| Crystal | Space group | Functional | Valence-band effective DOS at 300 K [cm⁻³] | Splitting between the top valence band and the next same-spin band [eV] | ΔE to VB top of opposite spin [eV] |
|---|---|---|---|---|---|
| Eu3FeO6 | Cmc21 | r²SCAN+U | 9.2e+19 | 0.07 | 0.60 |